First-principles data

| crystal | symmetry | functional | result |
|---|---|---|---|
| trigonal Ag2Au4Zn9 | P-3m1, #164 | r2SCAN meta-GGA | ρλ along the worst axis 30.7 ×10⁻¹⁶ Ω m² |
| Ca2Sc3Sb4 | P21/c | r2SCAN+rVV10 | ρλ along the worst axis 84.6 ×10⁻¹⁶ Ω m²; spin polarization of the current 75 % |
| HfCu2Zn | P63/mmc | r2SCAN meta-GGA | ρλ along the worst axis 23.0 ×10⁻¹⁶ Ω m² |
| tetragonal Ti3VRh12 | P4/mmm, #123 | r2SCAN meta-GGA | ρλ along the worst axis 9.92 ×10⁻¹⁶ Ω m² |
| monoclinic Y2Cu7Ga3 | P2/m, #10 | r2SCAN meta-GGA | ρλ along the worst axis 15.6 ×10⁻¹⁶ Ω m² |
| double perovskite Sr2YbIrO6 | - | r2SCAN meta-GGA | ρλ along the worst axis 109 ×10⁻¹⁶ Ω m²; spin polarization of the current -100 % |
| orthorhombic Ca3Ir2Zn9 | Immm, #71 | r2SCAN meta-GGA | ρλ along the worst axis 28.4 ×10⁻¹⁶ Ω m² |
| Rh4ZnAl5 | P4/mmm | r2SCAN meta-GGA | ρλ along the worst axis 17.1 ×10⁻¹⁶ Ω m² |
| tetragonal La2MgNi3Ga4 | P-4m2, #115 | r2SCAN meta-GGA | ρλ along the worst axis 39.9 ×10⁻¹⁶ Ω m² |
| orthorhombic Ca3Au2In9 | Immm, #71 | r2SCAN meta-GGA | ρλ along the worst axis 28.7 ×10⁻¹⁶ Ω m² |
| La6Cu2Au | Immm | r2SCAN meta-GGA | ρλ along the worst axis 36.2 ×10⁻¹⁶ Ω m² |
| PtAu2 | R-3m | r2SCAN meta-GGA | ρλ along the worst axis 12.3 ×10⁻¹⁶ Ω m² |